Calculated properties

Within r2SCAN+rVV10, amorphous Al0.32B0.31Si0.25Zr0.12O1.685 (remark: a learned potential made the glass) is found to have an average Al Born effective charge Z* of 2.79 e, an average B Born effective charge Z* of 2.25 e, an average O Born effective charge Z* of -1.74 e, an average Si Born effective charge Z* of 3.32 e and an average Zr Born effective charge Z* of 4.31 e.
amorphous Ge33Te35Se32 was studied in r2SCAN+rVV10 (remark: a learned potential made the glass), where its average Ge Born effective charge Z* equals 2.24 e, its average Se Born effective charge Z* equals -1.59 e and its average Te Born effective charge Z* equals -0.63 e.
amorphous Ge0.38Te0.22Se0.4 was studied in r2SCAN+rVV10 (remark: a learned potential made the glass), where its average Ge Born effective charge Z* equals 2.26 e, its average Se Born effective charge Z* equals -1.61 e and its average Te Born effective charge Z* equals -0.96 e.
amorphous Ta0.58Bi0.25Zn0.09Ti0.08O2.075 was studied in r2SCAN+rVV10 (remark: a learned potential made the glass), where its average Bi Born effective charge Z* equals 4.38 e, its average O Born effective charge Z* equals -2.50 e, its average Ta Born effective charge Z* equals 6.01 e, its average Ti Born effective charge Z* equals 4.97 e and its average Zn Born effective charge Z* equals 2.38 e.
Within r2SCAN+rVV10, amorphous Hf0.53Ta0.25Si0.22O2.125 (remark: a learned potential made the glass) is found to have an average Hf Born effective charge Z* of 4.94 e, an average O Born effective charge Z* of -2.25 e, an average Si Born effective charge Z* of 3.68 e and an average Ta Born effective charge Z* of 5.44 e.
amorphous Si56La30Ti14 oxide was studied in r2SCAN+rVV10 (remark: a learned potential made the glass), where its average La Born effective charge Z* equals 4.05 e, its average O Born effective charge Z* equals -1.98 e, its average Si Born effective charge Z* equals 3.37 e and its average Ti Born effective charge Z* equals 4.09 e.
Within r2SCAN+rVV10, amorphous Ge0.23Te0.44Se0.33 (remark: a learned potential made the glass) is found to have an average Ge Born effective charge Z* of 2.37 e, an average Se Born effective charge Z* of -1.41 e and an average Te Born effective charge Z* of -0.16 e.
Within r2SCAN+rVV10, amorphous Sb0.4Te0.28Se0.32 (remark: a learned potential made the glass) is found to have an average Sb Born effective charge Z* of 3.53 e, an average Se Born effective charge Z* of -2.44 e and an average Te Born effective charge Z* of -2.11 e.
amorphous Ta0.52Y0.37Si0.11O2.075 was studied in r2SCAN+rVV10 (remark: a learned potential made the glass), where its average O Born effective charge Z* equals -2.34 e, its average Si Born effective charge Z* equals 3.69 e, its average Ta Born effective charge Z* equals 5.66 e and its average Y Born effective charge Z* equals 4.01 e.
Within r2SCAN+rVV10, amorphous In0.2As0.08Te0.72 (remark: a learned potential made the glass) is found to have an average As Born effective charge Z* of 1.36 e, an average In Born effective charge Z* of 2.98 e and an average Te Born effective charge Z* of -0.98 e.
Within r2SCAN+rVV10, amorphous Zn64In18Sn18 oxide (remark: a learned potential made the glass) is found to have an average In Born effective charge Z* of 3.22 e, an average O Born effective charge Z* of -2.09 e, an average Sn Born effective charge Z* of 3.94 e and an average Zn Born effective charge Z* of 2.15 e.
Within r2SCAN+rVV10, amorphous AlLaBaOxNy (Al:La:Ba = 71:15:14, O:N = 68:32) (remark: a learned potential made the glass) is found to have an average Al Born effective charge Z* of 2.51 e, an average Ba Born effective charge Z* of 2.69 e, an average La Born effective charge Z* of 3.93 e, an average N Born effective charge Z* of -2.41 e and an average O Born effective charge Z* of -2.14 e.
amorphous Zr0.95Ti0.05O2 was studied in r2SCAN+rVV10 (remark: a learned potential made the glass), where its average O Born effective charge Z* equals -2.60 e, its average Ti Born effective charge Z* equals 4.78 e and its average Zr Born effective charge Z* equals 5.23 e.
Within r2SCAN+rVV10, amorphous Ta84W16 oxide (remark: a learned potential made the glass) is found to have an average O Born effective charge Z* of -2.45 e, an average Ta Born effective charge Z* of 6.32 e and an average W Born effective charge Z* of 6.03 e.
Within r2SCAN+rVV10, amorphous As0.33Se0.43S0.24 (remark: a learned potential made the glass) is found to have an average As Born effective charge Z* of 1.82 e, an average S Born effective charge Z* of -1.13 e and an average Se Born effective charge Z* of -0.76 e.
amorphous Sn0.15Sb0.33Se0.52 was studied in r2SCAN+rVV10 (remark: a learned potential made the glass), where its average Sb Born effective charge Z* equals 2.71 e, its average Se Born effective charge Z* equals -2.65 e and its average Sn Born effective charge Z* equals 3.22 e.
amorphous Al0.68P0.14Si0.11B0.07O1.695 was studied in r2SCAN+rVV10 (remark: a learned potential made the glass), where its average Al Born effective charge Z* equals 2.77 e, its average B Born effective charge Z* equals 2.19 e, its average O Born effective charge Z* equals -1.70 e, its average P Born effective charge Z* equals 3.53 e and its average Si Born effective charge Z* equals 3.15 e.
amorphous Si95Al5 oxynitride with 37% N was studied in r2SCAN+rVV10 (remark: a learned potential made the glass), where its average Al Born effective charge Z* equals 2.66 e, its average N Born effective charge Z* equals -2.08 e, its average O Born effective charge Z* equals -1.76 e and its average Si Born effective charge Z* equals 3.15 e.
amorphous Si0.56Al0.32Zr0.12O1.84 was studied in r2SCAN+rVV10 (remark: a learned potential made the glass), where its average Al Born effective charge Z* equals 2.74 e, its average O Born effective charge Z* equals -1.76 e, its average Si Born effective charge Z* equals 3.28 e and its average Zr Born effective charge Z* equals 4.32 e.
amorphous Si65Al21Zr14 oxynitride with 51% N was studied in r2SCAN+rVV10 (remark: a learned potential made the glass), where its average Al Born effective charge Z* equals 2.85 e, its average N Born effective charge Z* equals -2.39 e, its average O Born effective charge Z* equals -2.05 e, its average Si Born effective charge Z* equals 3.30 e and its average Zr Born effective charge Z* equals 4.54 e.
Within r2SCAN+rVV10, amorphous B0.51C0.14N0.35 (ρ = 2.341 g/cm³) (remark: a learned potential made the glass) is found to have an average B Born effective charge Z* of 1.90 e, an average C Born effective charge Z* of -1.39 e and an average N Born effective charge Z* of -2.24 e.
Within r2SCAN+rVV10, amorphous Si0.62Zr0.23B0.15O1.925 (remark: a learned potential made the glass; the cells have voids) is found to have an average B Born effective charge Z* of 2.35 e, an average O Born effective charge Z* of -1.81 e, an average Si Born effective charge Z* of 3.39 e and an average Zr Born effective charge Z* of 4.44 e.
Within r2SCAN+rVV10, amorphous Si0.71P0.15Al0.14O2.005 (remark: a learned potential made the glass; the cells have voids) is found to have an average Al Born effective charge Z* of 2.74 e, an average O Born effective charge Z* of -1.60 e, an average P Born effective charge Z* of 3.48 e and an average Si Born effective charge Z* of 3.23 e.
amorphous Sn0.52Ga0.31W0.17O2.015 was studied in r2SCAN+rVV10 (remark: a learned potential made the glass), where its average Ga Born effective charge Z* equals 3.17 e, its average O Born effective charge Z* equals -2.05 e, its average Sn Born effective charge Z* equals 4.25 e and its average W Born effective charge Z* equals 5.63 e.
amorphous Ti0.85Bi0.15O1.925 was studied in r2SCAN+rVV10 (remark: a learned potential made the glass), where its average Bi Born effective charge Z* equals 4.77 e, its average O Born effective charge Z* equals -2.72 e and its average Ti Born effective charge Z* equals 5.35 e.
Within r2SCAN+rVV10, amorphous ZrMgSrOxNy (Zr:Mg:Sr = 80:12:8, O:N = 94:6) (remark: a learned potential made the glass) is found to have an average Mg Born effective charge Z* of 2.15 e, an average N Born effective charge Z* of -3.14 e, an average O Born effective charge Z* of -2.53 e, an average Sr Born effective charge Z* of 2.68 e and an average Zr Born effective charge Z* of 5.01 e.
Within r2SCAN+rVV10, amorphous HfYMgOxNy (Hf:Y:Mg = 62:20:18, O:N = 70:30) (remark: a learned potential made the glass) is found to have an average Hf Born effective charge Z* of 4.64 e, an average Mg Born effective charge Z* of 2.14 e, an average N Born effective charge Z* of -3.11 e, an average O Born effective charge Z* of -2.53 e and an average Y Born effective charge Z* of 3.90 e.
Within r2SCAN+rVV10, amorphous SiOxNy (O:N = 62:38) (remark: a learned potential made the glass; the cells have voids) is found to have an average N Born effective charge Z* of -2.14 e, an average O Born effective charge Z* of -1.80 e and an average Si Born effective charge Z* of 3.24 e.
Within r2SCAN+rVV10, amorphous SiAlOxNy (Si:Al = 65:35, O:N = 78:22) (remark: a learned potential made the glass) is found to have an average Al Born effective charge Z* of 2.77 e, an average N Born effective charge Z* of -2.09 e, an average O Born effective charge Z* of -1.78 e and an average Si Born effective charge Z* of 3.20 e.
Within r2SCAN+rVV10, amorphous Si52La35Al13 oxynitride with 37% N (remark: a learned potential made the glass) is found to have an average Al Born effective charge Z* of 2.79 e, an average La Born effective charge Z* of 3.99 e, an average N Born effective charge Z* of -2.50 e, an average O Born effective charge Z* of -2.14 e and an average Si Born effective charge Z* of 3.12 e.
amorphous Ta0.65Al0.35O2.15 was studied in r2SCAN+rVV10 (remark: a learned potential made the glass), where its average Al Born effective charge Z* equals 3.18 e, its average O Born effective charge Z* equals -2.27 e and its average Ta Born effective charge Z* equals 5.83 e.
amorphous Zr53La26Ti12Si9 oxide was studied in r2SCAN+rVV10 (remark: a learned potential made the glass), where its average La Born effective charge Z* equals 4.32 e, its average O Born effective charge Z* equals -2.48 e, its average Si Born effective charge Z* equals 3.42 e, its average Ti Born effective charge Z* equals 4.60 e and its average Zr Born effective charge Z* equals 5.01 e.